| Compound | Space group | Case | Method | Remark | Result |
|---|---|---|---|---|---|
| hydrolytic cleavage of the Si-O linkage of Si(C6H5)(OH)2-OSiH3 by H3O⁺(aq) (cluster model, low-k film or silane monolayer) | - | microsolvated by 3 extra waters, 1 mol/L etchant, associative route | ωB97M-V/SMD//B3LYP-D4 | this method missed its lab check; probably too high, as the hydronium must stay beside the bond | relative Gibbs energy of the pre-reactive complex (25 °C, separated reactants as zero) 29.9 kJ/mol; ΔG_TS1 referenced to the separate reactants (Si–O bond making and H transfer, T = 25 °C) 79.7 kJ/mol; free energy of the adduct intermediate relative to the isolated reactants at 25 °C 76.1 kJ/mol; Gibbs energy of the Si–O cleavage/H-transfer transition state TS2 at 25 °C relative to the reactants at infinite separation 76.4 kJ/mol; G(product complex) − G(separated reactants) at 25 °C 49.9 kJ/mol |
| interstitial Si near the interface of HfO2/SiO2 on Si(001) | - | 2.5 Å into the amorphous HfO2 from interface 2, the first interface of SiO2 with HfO2, bonded to 1 Hf + 3 O at charge +2, bonded to 1 Hf + 3 O at charge 0 | HSE | one site in one model; a metastable level; not converged with the cell's size; this method missed its lab check | Fermi energy relative to the Si VBM at which charge states +1 and 0 are equally stable 1.01 eV; (+1/0) charge transition level below the CBM of Si 0.11 eV; thermodynamic charge-state transition energy (+1/0) measured from the valence band top of amorphous SiO2 4.52 eV; thermodynamic transition level (+1/0), energy below the conduction band minimum of amorphous SiO2 2.96 eV; thermodynamic charge-state transition energy (+1/0) measured from the valence band top of amorphous HfO2 4.20 eV; thermodynamic transition level (+1/0), energy below the conduction band minimum of amorphous HfO2 1.35 eV |
| amorphous In-Ga-Zn oxide (In:Ga:Zn = 2:3:1) | - | Zn atom (bonded to 5 O; 3.46 Å from the defect) at an O vacancy (charge 0; the missing O was bonded to 1 In and 2 Ga; nearest metals Ga at 1.7 Å, Ga at 1.8 Å, In at 2.6 Å, In at 3.2 Å and Zn at 3.5 Å) | r²SCAN | not checked against measurements; a learned potential made the glass; with the core hole its sign may differ | initial-state chemical shift of the Zn 1s binding energy from its mean in the defect-free film 0.18 eV; initial-state Zn 1s core-level binding energy shift relative to the same atom in the defect-free structure 0.06 eV |
| nitrided SiO2 on Si(001) | - | Si atom (bonded to 1 H at 1.52 Å, 1 O at 1.65 Å and 2 Si at 2.33 to 2.34 Å; bonded to the added H; 1.3 Å into the Si from the interface) at a regular Si-Si bond with added H and OH (charge 0; 1.0 Å into the Si from the interface) in a stack | HSE | one small model of the interface | q_Si (IAO, ground state) 0.74 e |
| zincblende AlP | - | bismuth-on-phosphorus substitution (Bi_P) | r2SCAN with HSE06 band edges + a polaron self-interaction correction | spin-orbit coupling matters here, and is left out | ε(+/0) − E_v 0.44 eV; E_c − ε(+/0) 1.84 eV |
| H-terminated Ge(001)-(2×1) | - | reaction H* + H* → H2(g) (recombinative desorption) at neighbouring atoms of two dimers in one row (Ge-H and Si-H), 2.56 nm² surface cell | rev-vdW-DF2//r2SCAN+rVV10 | not checked against measurements | reaction energy including product desorption 1.78 eV; ΔE(ads. products), pre-desorption reaction energy 1.71 eV; energy required to desorb the gaseous product 0.08 eV |
| gaseous Y(NHMe)3 | - | name: tris(methylamido)yttrium | ωB97M-V//ωB97X-D3(BJ) | not checked against measurements | vertical ionization energy 7.90 eV; adiabatic ionisation energy 7.31 eV; adiabatic electron affinity (EA_a) 0.16 eV; negative-ion vertical detachment energy 0.46 eV |
| amorphous gallium-zinc oxide (1:1 Ga:Zn) | - | Ga atom (neighbours O at 1.84, 1.89 and 1.89 Å; H at 1.60 Å; nearest metal Zn at 2.84 Å; 1.6 Å from the defect) at an O vacancy holding one H (charge 0; as H on metal; the missing O was bonded to 2 Ga and 2 Zn; nearest metals Ga at 1.7 Å, Ga at 1.9 Å, Zn at 2.2 Å, Zn at 2.4 Å and Zn at 3.5 Å) | HSE06 on r2SCAN geometries | a learned potential made the glass; this form is never the stable one in HSE06 | atomic s spin population ρ_s in the PAW sphere 0.015 electrons; p-orbital spin population in the atom's PAW sphere 0.020 electrons; n_d↑ − n_d↓ in the atom's PAW sphere 0.003 electrons |
| the gas-phase protolysis Pt(MeCp)(CH3)3 + HBr → Pt(MeCp)(CH3)2Br + CH4 | - | - | r2SCAN-D4//ωB97X-D3(BJ) | the same calculation in ωB97M-V missed its lab check on transition metals' reaction enthalpies | enthalpy change of the reaction at 298 K -102.6 kJ/mol |
| a regular Al-O bond near the interface of Al2O3 on Si(001) | - | 1.8 Å into the amorphous Al2O3 from interface 1, the upper (001) face of Si against Al2O3, total charge 0, reaction: Al-O + H2 → Al-H + H-O | HISS | one path at one site in one model; not checked against measurements | forward energy barrier 1.37 eV; activation energy of the reverse reaction 0.57 eV; energy difference between final and initial states, E_f − E_i 0.81 eV |
| 2H-MoS2 | - | fluorine–tantalum complex (F_S–Ta_Mo), 2H polytype, at the measured lattice, charge 0, atom: S with 2 Mo at 2.41 to 2.42 Å and 1 Ta at 2.43 Å, 2.4 Å from the defect | HSE06 ΔSCF on r2SCAN geometries | such values missed their lab check, which had only other elements | S 2p XPS chemical shift relative to the defect-free host -0.20 eV |
| clean (110) surface of tantalum | - | C atom (in C4O4W; bonded to O and W) of the adsorbed product of the step W(CO)5* → W(CO)4* + CO* (earlier: W(CO)6 dissociates at its bond to CO), adsorbate coverage of 0.81 per nm² | r2SCAN on r2SCAN+rVV10 geometries | the product may have lower forms | ground-state Bader charge of C 0.81 e; Bader atomic charge q(C) in the core-hole final state, hole charge counted 0.16 e; change in adsorbate Bader electron population from the ground state to the core-hole state (overestimates electron transfer) 0.98 |
| amorphous InGaZnO4 generated with a cooling rate of 3 K/ps | - | O atom (bonded to 3 Ga; 3.31 Å from the defect) at an O vacancy (charge +2; the missing O was bonded to 1 In and 1 Ga; nearest metals In at 2.3 Å, Zn at 2.9 Å, Ga at 3.1 Å, In at 3.2 Å and In at 3.3 Å) | HSE06 on r2SCAN geometries | such values missed their lab check; a learned potential made the glass; includes a lasting rearrangement of the glass | ¹⁷O C_Q 4.55 MHz |
| gaseous VCl4 | - | name: vanadium tetrachloride | binary-encounter-Bethe (BEB) theory on G0W0 levels//ωB97X-D3(BJ) | not checked against measurements | total ionisation cross section σ_ion for 10 eV electrons 0.00181 Å²; total ionisation cross section σ_ion for 12 eV electrons 0.0932 Å²; total ionisation cross section σ_ion for 15 eV electrons 1.99 Å²; total ionisation cross section σ_ion for 20 eV electrons 6.15 Å²; total ionisation cross section σ_ion for 30 eV electrons 11.5 Å²; total ionisation cross section σ_ion for 50 eV electrons 15.7 Å² |
| initially clean Cu(110) with 8.4 Cl atoms added per nm² | - | recoil ejection of CuCl from the surface, outward-normal kick to the whole CuCl group incl. shared ligands, 7 Cu-Cu, 1 Cu-Cl and 2 Cl-Cu bonds to the surface, Cu 1.82 Å below the highest atom, 0.72 nm² cell, 0 K, single trajectory at 5.587 eV recoil | r2SCAN molecular dynamics | - | maximum attractive force on the departing CuCl 2.12 eV/Å; CuCl rise at max. force 0.610 Å; CuCl desorption angle, measured from the normal as it comes clear 29 °; tangential translational energy of the CuCl fragment as it breaks free of the surface 0.21 eV; internal (rotational + vibrational) kinetic energy of the ejected CuCl as it comes clear 0.20 eV; slab KE as the CuCl fragment clears the surface 0.57 eV |
| diamond cubic Si | Fd-3m | Zn on Si's site next to interstitial Ni, charge 0, spin 1, about C3v symmetry, nucleus: Si with 4 Si at 2.34 to 2.36 Å, 4.92 Å from the atom with the most spin, mean of 3 alike | HSE | the ground state is unsure; the isotropic part lacks core polarization | isotropic ²⁹Si hyperfine parameter A_iso -7.58 MHz; silicon-29 dipolar hyperfine coupling constant (A∥ − A_iso)/2 -1.66 MHz |
| TaBr5 adsorbed on Si-terminated TaSi2(10-12) precovered with 11.8 Si per nm² | - | 1.53 nm² cell | optB88-vdW//rev-vdW-DF2 | the same calculation in rev-vdW-DF2 missed its lab check on clean surfaces; an adsorbed state may be short-lived; the clean surface was searched harder than the layer | weakening of adsorption relative to the clean surface (positive if weaker) 0.48 eV |
| amorphous indium gallium zinc oxide with an atomic ratio of In:Ga:Zn = 2:1:2 | - | O atom (bonded to 1 Ga and 3 Zn; 3.24 Å from the defect) at an O vacancy holding one H (charge -1; as H on metal; the missing O was bonded to 1 In, 1 Ga and 1 Zn; nearest metals Ga at 1.5 Å, Zn at 1.9 Å, In at 2.0 Å, Zn at 3.4 Å and Zn at 3.7 Å) | r²SCAN | not checked against measurements; a learned potential made the glass; it may ionize in a larger cell; metals trap two of the electrons, and in HSE06 such forms are almost never as stable as charge +1; without the cell's charged background, about 0.2 eV higher per unit of positive charge; with the core hole its sign may differ | initial-state chemical shift of the O 1s binding energy from its mean in the defect-free film 0.45 eV; initial-state O 1s core-level binding energy shift relative to the same atom in the defect-free structure 0.10 eV |
| the aqueous cleavage of the Si-N bond of Si(OH)3-NHSi(NH2)3 (a cluster model of silicon nitride) by F⁻ | - | 3 further explicit waters, etchant at 1 mol/L, associative path | ωB97M-V/SMD//B3LYP-D4 | this method missed its lab check | G(product complex) − G(separated reactants) at 25 °C 2.3 kJ/mol |
| amorphous Ga-Zn oxide (Ga:Zn = 5:1) | - | O atom (neighbours Ga at 1.86 Å (which has 4 O), Ga at 1.91 Å (4 O), Ga at 2.06 Å (5 O); 1.6 Å from the defect) at an O vacancy (charge +2; the missing O was bonded to 2 Ga and 1 Zn; nearest metals Ga at 2.0 Å, Ga at 2.1 Å, Zn at 2.5 Å, Ga at 3.6 Å and Zn at 3.7 Å) | LAK with a full core hole on r2SCAN geometries | such values missed their lab check; a learned potential made the glass | O K-edge absorption onset shift relative to the same atom without the defect 0.38 eV; O K-edge XANES centroid shift (same atom, with defect minus without) -0.30 eV |
| anatase TiO2 | - | fluorine–nitrogen complex (F_O–N_O), charge +1, spin 1/2, about Cs symmetry, nucleus: Ti with 4 O at 1.81 to 1.98 Å, 1 N at 2.05 Å and 1 F at 2.12 Å, 2.05 Å from the atom with the most spin | HSE | this charge is never the stable one | p-orbital spin population in the atom's PAW sphere -0.001 electrons; atomic d spin population ρ_d (PAW sphere) 0.002 electrons |
| amorphous indium gallium zinc oxide with an atomic ratio of In:Ga:Zn = 3:2:1 | - | O atom (neighbours In at 2.03 Å (which has 4 O), Ga at 2.12 Å (4 O), In at 2.15 Å (6 O), In at 2.28 Å (5 O); 2.33 Å from the defect) at an O vacancy holding one H (charge +1; as H on metal; the missing O was bonded to 1 In, 1 Ga and 1 Zn; nearest metals Ga at 1.8 Å, Zn at 1.9 Å, In at 2.3 Å, Ga at 3.2 Å and Ga at 3.5 Å) | HSE06 on r2SCAN geometries | such values missed their lab check; a learned potential made the glass | ¹⁷O C_Q -2.21 MHz; asymmetry η_Q of the quadrupole coupling tensor 0.77 |
| SiO2/Si3N4 interface | - | Si atom (bonded to 3 N at 1.60 to 1.68 Å; 2.1 Å from the defect's centre; 6.6 Å into the amorphous Si3N4 from the interface) at an N vacancy (charge 0; spin moment 1 μB; 6.2 Å into the amorphous Si3N4 from the interface) in a stack | PBEsol ΔSCF on HSE06 geometries | atoms' shifts narrowly missed their lab check; one small model of the interface; the frozen core made Si's shifts 12% too large in test molecules | initial-state term of the Si 2p XPS chemical shift, measured from the mean peak position within the amorphous Si3N4 layer of the model without the defect -0.03 eV; core-hole relaxation contribution to the Si 2p chemical shift vs. the defect-free a-Si3N4 interior average -0.20 eV |
| pristine wurtzite ZnO(10-10) | - | ligand transfer O* + SiF4 → O-SiF3* + F*, which hands F to a top Zn atom (originally bonded to 3 O), 1.34 nm² surface cell | r2SCAN+rVV10 | the saddle covers only a later part of the step | Bader atomic charge of the reacting zinc atom in the transition-state structure 1.32 e; Bader atomic charge of the reacting oxygen atom in the transition-state structure -1.53 e; Bader atomic charge of the reacting silicon atom in the transition-state structure 3.37 e; Bader atomic charge of the reacting fluorine atom in the transition-state structure -0.77 e |